Simulation summary

crystal, space group, system, method, result
NiSiS2Se, C2/m, in the PdSiS2Se lattice, rev-vdW-DF2, average nearest-neighbor distance 2.205 angstrom; mean Ni-site bond distance (CN = 4) 2.285 angstrom
Pt7Al, Fm-3m, "+3% strain along [111], no Poisson relaxation", r²SCAN, average nearest-neighbor distance 2.771 angstrom; shortest center-to-vertex distance in the Pt coordination polyhedron 2.771 angstrom; longest Pt bond length in the first coordination shell 2.827 angstrom
V3B4, Immm, "+4.5% shear, axes [001] and [010]", r²SCAN, average nearest-neighbor distance 1.940 angstrom; shortest center-to-vertex distance in the V coordination polyhedron 2.176 angstrom; longest V bond length in the first coordination shell 2.395 angstrom
Ca2Al2Te5, P-3m1, "+1.6% biaxial strain in the (0001) plane, other dimensions held", HSE06+D3, average nearest-neighbor distance 2.766 angstrom; shortest center-to-vertex distance in the Te coordination polyhedron 2.507 angstrom; longest Te bond length in the first coordination shell 3.159 angstrom
PbGe2Si5, Pmm2, "+2.4% strain along [001], no Poisson relaxation", r²SCAN, average nearest-neighbor distance 2.447 angstrom; longest Pb bond length in the first coordination shell 2.631 angstrom
Co3NiAl2, Cm, "biaxially strained by +1.6% in the (100) plane, cell otherwise fixed", r²SCAN, average nearest-neighbor distance 2.493 angstrom; shortest center-to-vertex distance in the Ni coordination polyhedron 2.482 angstrom; longest Ni bond length in the first coordination shell 2.711 angstrom
HfZrVSe6, R3, in the HfZrTaSe6 lattice, r2SCAN+D3(BJ), average nearest-neighbor distance 2.580 angstrom; mean V-site bond distance (CN = 6) 2.557 angstrom
Ga4AlAsP4, Imm2, +6.75% shear strain between [100] and [010], HSE, average nearest-neighbor distance 2.377 angstrom; shortest center-to-vertex distance in the Ga coordination polyhedron 2.371 angstrom; longest Ga bond length in the first coordination shell 2.428 angstrom